Calculated properties

monoclinic (P21/c) HfO2 with Sn on 18.8% of the cation sites, stress-free, one quasi-random Hf26Sn6O64 cell by r2SCAN+rVV10 -> Born effective charge Z* of Sn (average) 4.50 e, Born effective charge Z* of Hf (average) 5.11 e, Born effective charge Z* of O (average) -2.50 e
tetragonal (P42/nmc) ZrO2 with Sn on 6.25% of the cation sites and uncompensated vacancies on 1.56% of the O sites, stress-free, one quasi-random Zr30Sn2O63 cell by r2SCAN+rVV10 -> Born effective charge Z* of Sn (average) 3.83 e, Born effective charge Z* of Zr (average) 5.44 e, Born effective charge Z* of O (average) -2.71 e
Hf₀.₅Zr₀.₅O₂ in the tetragonal P42/nmc phase with 6.25% tin substitution on the cation sublattice, on a (111) polar-phase template at 0% epitaxial strain, in its own energetically favored orientation, one Hf₁₅Zr₁₅Sn₂O₆₄ quasirandom configuration by r2SCAN+rVV10 -> Born effective charge Z* of Sn (average) 4.40 e, Born effective charge Z* of Hf (average) 5.30 e, Born effective charge Z* of Zr (average) 5.38 e, Born effective charge Z* of O (average) -2.64 e
ZrO₂ in the tetragonal P42/nmc phase with 6.25% tin substitution on the cation sublattice, cell and ions relaxed to zero stress, single Zr₃₀Sn₂O₆₄ SQS cell by r2SCAN+rVV10 -> Born effective charge Z* of Sn (average) 4.43 e, Born effective charge Z* of Zr (average) 5.43 e, Born effective charge Z* of O (average) -2.68 e
monoclinic (P21/c) Hf0.5Zr0.5O2 with Sn on 37.5% of the cation sites, stress-free, one quasi-random Sn12Hf10Zr10O64 cell by r2SCAN+rVV10 (remark: the monoclinic phase is strongly distorted) -> Born effective charge Z* of Sn (average) 4.42 e, Born effective charge Z* of Hf (average) 5.21 e, Born effective charge Z* of Zr (average) 5.26 e, Born effective charge Z* of O (average) -2.46 e
Sn-doped t-ZrO₂ (P42/nmc) with 3.12% cation substitution and 1.56% of O sites vacant, the vacancies left uncompensated, cell and ions relaxed to zero stress, single Zr₃₁SnO₆₃ SQS cell by r2SCAN+rVV10 -> Born effective charge Z* of Sn (average) 3.19 e, Born effective charge Z* of Zr (average) 5.46 e, Born effective charge Z* of O (average) -2.74 e
P21/c-phase Hf₀.₅Zr₀.₅O₂ doped with tin (6.25% of cations) and containing uncompensated oxygen vacancies (1.56% of oxygen sites), cell and ions relaxed to zero stress, single Hf₁₅Zr₁₅Sn₂O₆₃ SQS cell by r2SCAN+rVV10 -> Born effective charge Z* of Sn (average) 3.98 e, Born effective charge Z* of Hf (average) 5.19 e, Born effective charge Z* of Zr (average) 5.27 e, Born effective charge Z* of O (average) -2.62 e